DFT results

[hybrid DFT (HSE06)] monoclinic hafnium(IV) oxide [P21/c], point defect W_{Hf}, charge -1, spin 3/2, about C1 symmetry, nucleus: O with 3 Hf at 2.07 to 2.13 Å and 1 W at 2.72 Å, 2.72 Å from the atom with the most spin: oxygen-17 hyperfine interaction tensor eigenvalue closest to zero = -12.2 MHz, principal component of A(¹⁷O) with the second-largest magnitude = -12.5 MHz, ¹⁷O HFC principal value Aii (greatest in magnitude) = -17.8 MHz, core spin-polarisation contribution to A_iso(¹⁷O) = 1.31 MHz
[hybrid DFT (HSE06)] low quartz (silicon(IV) oxide), point defect Au_{Si}, charge 0, spin 1/2, about C1 symmetry, nucleus: O with 1 Si at 1.65 Å and 1 Au at 1.88 Å, with the most spin: oxygen-17 hyperfine interaction tensor eigenvalue closest to zero = 42.9 MHz, principal component of A(¹⁷O) with the second-largest magnitude = 47.4 MHz, ¹⁷O HFC principal value Aii (greatest in magnitude) = -130 MHz, core spin-polarisation contribution to A_iso(¹⁷O) = 47.2 MHz